Calculations on Sn$_{4}$Pd [P4/nbm] with r2SCAN meta-GGA yield a Pd-4d N(E$_{F}$) per eV per Pd atom of 0.23, a Sn-5s N(E$_{F}$) per eV per Sn atom of 0.10 and a Sn-5p N(E$_{F}$) per eV per Sn atom of 0.35.